DFT results

| Crystal | Space group | Case | Functional | Remark | Result |
|---|---|---|---|---|---|
| Hf6C5 | C2/m | H_i (q = 0) defect, 33 atoms per supercell | r2SCAN+SOC | - | density of states within about 0.4 eV of the Fermi level 0.224 states/eV per atom |
| LiRuGa2 | Fm-3m | - | DFT-PBE | - | density of states within about 0.4 eV of the Fermi level 0.431 states/eV per atom |
| Ti3Co3Si2Ge | P-6 | - | DFT (LDA) | - | density of states within about 0.4 eV of the Fermi level 0.731 states/eV per atom |
| anti-CdI2-type Ag2F | - | H_F defect, 25% H-doped | AM05 | doubtful | density of states within about 0.4 eV of the Fermi level 0.152 states/eV per atom |
| Nb2W2S5Se3 | P3m1 | - | PBE+D3(BJ) | doubtful | density of states within about 0.4 eV of the Fermi level 0.373 states/eV per atom |
| FeCoNi | P3m1 | Ni_Fe (q = 0) defect, 27-atom supercell at +1.5% (0001) epitaxial strain | DFT-PBE | - | density of states within about 0.4 eV of the Fermi level 1.205 states/eV per atom; spin polarisation near the Fermi level -65.97 %; net spin moment of the cell 42.36 μB; largest spin moment on one atom 2.598 μB |
| MgYAg | P31m | Ga substituting for Ag (9-fold site), 1 in 9 | DFT-r2SCAN | - | density of states within about 0.4 eV of the Fermi level 0.755 states/eV per atom |
| ordered Zr0.25Ti0.75N | Cmmm | V_N (q = 0) defect (next to 4 Ti and 2 Zr), 32 atoms per supercell | DFT-PBE | - | density of states within about 0.4 eV of the Fermi level 0.423 states/eV per atom |
| TaMoS4 | P-6m2 | Cl_S defect (next to 3 Mo), 25% Cl-doped | DFT-PBE | - | density of states within about 0.4 eV of the Fermi level 0.707 states/eV per atom |
| TaNbN | P31m | - | DFT (LDA) | - | density of states within about 0.4 eV of the Fermi level 0.403 states/eV per atom |
| NiCu2Al | P2/m | Au substituting for Cu (next to 2 Al, 6 Cu and 4 Ni), under +3.6% of biaxial strain in the (010) plane (on the ordered crystal's own axes), 12.5% Au | optB88-vdW | - | density of states within about 0.4 eV of the Fermi level 0.444 states/eV per atom |
| NbWS2Se2 | P-6m2 | Br_Se defect, 12.5% Br-doped | TPSS | doubtful | density of states within about 0.4 eV of the Fermi level 0.297 states/eV per atom |
| L12 Ag3Au | Pm-3m | - | WC | - | density of states within about 0.4 eV of the Fermi level 0.264 states/eV per atom; shear modulus (Hill average) 36.47 GPa; Young's modulus (Hill average) 100.7 GPa; energy of mixing from Au and Ag in the Fm-3m structure -42.23 meV/atom |
| Hf2ZrTi2N5 | Imm2 | C_N defect (site 4 of 5), 20% C-doped | MS2 | - | density of states within about 0.4 eV of the Fermi level 0.338 states/eV per atom |
| Hf2TiC3 | P-3m1 | Ti_Hf (q = 0) defect, 24 atoms per supercell | r2SCAN+rVV10 | - | density of states within about 0.4 eV of the Fermi level 0.131 states/eV per atom |
| Zr2AlN | P63/mmc | neutral N vacancy, 32-atom cell | DFT-PBE | - | density of states within about 0.4 eV of the Fermi level 0.507 states/eV per atom |
| rock-salt HfN | Fm-3m | - | DFT (LDA) | - | density of states within about 0.4 eV of the Fermi level 0.293 states/eV per atom |
| LaAgAl3 | I4mm | Sn substituting for Al (5-fold site), 1 in 27 | r2SCAN+D3(BJ) | - | density of states within about 0.4 eV of the Fermi level 0.271 states/eV per atom |
| Laves phase CsBi2 | Fd-3m | Pb substituting for Bi, 1 in 16 | DFT-PBE | doubtful | density of states within about 0.4 eV of the Fermi level 0.377 states/eV per atom |
| CoPtSi4 | P4/mmm | Cu substituting for Co, 1 in 4 | DFT-PBEsol | - | density of states within about 0.4 eV of the Fermi level 0.217 states/eV per atom |
| Mo | - | - | DFT-r2SCAN | - | density of states within about 0.4 eV of the Fermi level 0.602 states/eV per atom |
| Ge2Sn | P3m1 | - | DFT-PBE | - | density of states within about 0.4 eV of the Fermi level 0.145 states/eV per atom |
| BaMg2Zn2Si3 | P-4m2 | - | DFT (LDA) | - | density of states within about 0.4 eV of the Fermi level 0.184 states/eV per atom |
| TaWSSe3 | P3m1 | - | DFT (LDA) | doubtful | density of states within about 0.4 eV of the Fermi level 0.384 states/eV per atom |
| ZnSiSb2 | R3m | - | AM05 | - | density of states within about 0.4 eV of the Fermi level 0.223 states/eV per atom |
| Hf6ZrC4N3 | R3m | B_C defect (site 1 of 4), 25% B-doped | DFT-r2SCAN | - | density of states within about 0.4 eV of the Fermi level 0.236 states/eV per atom |
| ordered Al0.5Ga0.5P | P4/mmm | Al_P (q = 0) defect (next to 4 Al and 2 Ga), 32 atoms per supercell | DFT-PBE | - | density of states within about 0.4 eV of the Fermi level 0.351 states/eV per atom |
| Ta2NbN3 | P-6 | - | DFT-PBE | doubtful | density of states within about 0.4 eV of the Fermi level 0.117 states/eV per atom |
| C49 TiSi2 | - | V_Si (q = 0) defect (8-fold site), 30 atoms per supercell | DFT-PBEsol | - | density of states within about 0.4 eV of the Fermi level 0.330 states/eV per atom |
| TaNb3C3 | R3m | - | DFT-r2SCAN | - | density of states within about 0.4 eV of the Fermi level 0.327 states/eV per atom |
| Co3Cu | Pm-3m | - | AM05 | - | density of states within about 0.4 eV of the Fermi level 1.246 states/eV per atom; spin polarisation near the Fermi level -72.54 %; largest spin moment on one atom 1.702 μB |
| W2Mo2Ge3Si5 | Pm | Si_W (q = 0) defect (next to 4 Ge and 6 Si), 24 atoms per supercell | optB88-vdW | - | density of states within about 0.4 eV of the Fermi level 0.329 states/eV per atom |